Relaxed structures from a DFT study of Al at the coincidence interface of Cu(111) with O-terminated α-Al2O3(0001)

They can include metastable forms and reference structures, such as a clean host or a free molecule. Learned potentials proposed many of the starting structures, and made any amorphous part.

A slab (Al32Cu90O60), relaxed in r2SCAN with the first 33 atoms held:
182
Lattice="8.8491 2.1896 0 -6.3208 6.5688 0 0 0 36.83" pbc="T T F"
Al 1.896 1.819 15.084
Al 6.302 2.927 15.069
Al -1.266 5.081 15.069
Al 3.181 6.208 15.069
Al -0.605 2.545 15.293
Al 3.775 3.622 15.293
Al -3.803 5.859 15.293
Al 0.632 6.928 15.314
O 2.903 0.744 16.211
O 0.462 1.484 16.211
O 2.323 3.228 16.211
O 4.885 2.6 16.274
O -0.275 4.017 16.274
O 6.787 4.305 16.273
O -2.702 4.812 16.273
O 4.131 5.099 16.273
O 3.607 7.599 16.274
O 7.2 1.836 16.356
O 1.787 5.976 16.356
O -0.77 6.404 16.356
Cu 5.689 5.469 17.374
Cu 0.541 5.309 17.663
Cu 2.08 7.659 17.663
Cu -0.724 7.817 17.663
Cu 7.022 3.241 17.867
Cu 3.093 5.428 17.867
Cu -1.898 5.547 17.867
Cu 0.682 1.07 17.967
Cu 3.152 1.141 17.967
Cu -0.692 3.242 17.968
Cu 1.855 3.245 17.967
Cu 4.423 3.349 17.968
Cu -4.363 5.435 17.968
O -3.717 4.336 6.496
O 4.137 5.768 7.087
O -0.111 5.979 7.245
O 0.676 1.387 7.349
O -0.79 3.369 7.271
O 3.116 3.212 7.376
O 1.3 5.552 7.428
O -4.465 6.943 7.357
O 0.824 8.275 7.448
O -1.961 2.461 7.487
O 4.542 2.615 7.468
O -2.944 5.092 7.489
Al 6.334 3.031 8.122
Al 2.842 6.124 8.249
Al 2.047 1.954 8.283
Al -1.262 4.923 8.252
Al 0.495 7.05 8.674
Al -0.567 2.429 8.817
Al -3.872 5.9 8.849
Al 3.883 3.585 8.969
O 0.989 2.911 9.516
O -2.223 6.159 9.515
O 2.163 7.229 9.52
O 5.42 4.007 9.583
O 2.784 4.836 9.562
O 4.498 6.566 9.629
O 5.854 1.594 9.674
O 3.259 2.112 9.691
O 7.698 3.221 9.659
O -1.607 3.739 9.665
O 0.093 5.468 9.655
O 1.492 0.488 9.776
Al -3.138 3.328 10.529
Al 1.253 4.404 10.527
Al -1.887 7.624 10.58
Al 2.509 8.733 10.559
Al 6.323 2.909 10.941
Al -1.233 5.105 10.945
Al 3.184 6.214 10.945
Al 1.89 1.797 11.012
O -2.187 2.272 11.835
O 4.815 2.454 11.842
O 2.251 3.375 11.803
O -0.086 4.032 11.837
O -2.766 4.654 11.816
O 4.327 5.122 11.805
O 1.668 5.741 11.812
O 1.155 8.4 11.842
O 0.368 1.36 11.855
O -0.919 6.632 11.86
O -3.247 7.306 11.862
O 3.488 7.73 11.852
Al -0.641 2.555 12.737
Al 3.795 3.647 12.731
Al -3.796 5.828 12.739
Al 0.637 6.923 12.738
Al 8.843 2.192 13.208
Al 1.269 4.367 13.193
Al 5.692 5.463 13.181
Al -1.899 7.656 13.215
O 3.371 2.294 14.024
O 0.75 2.866 14.025
O -1.606 3.583 14.047
O -4.197 4.47 14.043
O 2.824 4.699 14.037
O -4.758 6.869 14.027
O -1.065 1.185 14.055
O 5.17 3.974 14.051
O 0.236 5.565 14.072
O -2.396 6.144 14.059
O 2.011 7.261 14.08
O -0.345 7.955 14.081
Cu 0.631 6.926 19.707
Cu -1.93 2.523 19.894
Cu 5.696 2.53 19.9
Cu 8.219 2.514 19.904
Cu -3.123 4.721 19.894
Cu -0.622 4.753 19.901
Cu 1.865 4.751 19.904
Cu 4.418 4.779 19.895
Cu -1.869 6.947 19.905
Cu 3.141 6.93 19.901
Cu 0.617 2.537 19.977
Cu 3.158 2.565 19.976
Cu -4.408 6.921 19.976
Cu 6.945 1.796 21.941
Cu -0.616 6.196 21.943
Cu 1.882 6.208 21.943
Cu -0.65 1.797 21.984
Cu 1.894 1.815 22.018
Cu 4.425 1.814 21.989
Cu -1.892 3.991 21.96
Cu 0.627 4.006 21.989
Cu 3.151 4.025 21.985
Cu 5.673 4.003 21.959
Cu -5.692 6.191 21.988
Cu -3.14 6.188 21.986
Cu 4.429 6.205 21.961
Cu 0.622 1.076 24.048
Cu 3.159 1.077 24.047
Cu -0.642 3.263 24.039
Cu 1.89 3.273 24.049
Cu 4.415 3.274 24.038
Cu 6.938 3.262 24.029
Cu -4.425 5.458 24.038
Cu -1.893 5.453 24.029
Cu 0.629 5.461 24.032
Cu 3.154 5.468 24.03
Cu 5.682 5.458 24.036
Cu -0.637 7.643 24.031
Cu 1.886 7.648 24.032
Cu -1.91 2.536 26.106
Cu 0.619 2.537 26.1
Cu 3.15 2.541 26.1
Cu 5.677 2.543 26.097
Cu 8.206 2.537 26.098
Cu -3.167 4.724 26.106
Cu -0.646 4.723 26.096
Cu 1.886 4.729 26.098
Cu 4.416 4.731 26.106
Cu -4.432 6.915 26.1
Cu -1.905 6.916 26.099
Cu 0.622 6.917 26.096
Cu 3.156 6.915 26.096
Cu 1.882 1.8 28.147
Cu 4.413 1.802 28.144
Cu 6.933 1.801 28.147
Cu 0.615 3.992 28.145
Cu -5.704 6.176 28.145
Cu -0.644 6.175 28.147
Cu 1.885 6.184 28.147
Cu -0.656 1.803 28.156
Cu -1.93 3.978 28.19
Cu 3.154 3.996 28.156
Cu 5.674 4.014 28.191
Cu -3.173 6.171 28.156
Cu 4.431 6.169 28.191
Cu 0.613 1.075 30.196
Cu 3.142 1.063 30.196
Cu 4.395 3.237 30.165
Cu 6.95 3.237 30.167
Cu -0.623 3.257 30.166
Cu 1.887 3.259 30.195
Cu 0.608 5.448 30.195
Cu 3.121 5.448 30.166
Cu -4.451 5.472 30.166
Cu -1.899 5.47 30.167
Cu -0.644 7.644 30.196
Cu 1.884 7.631 30.195
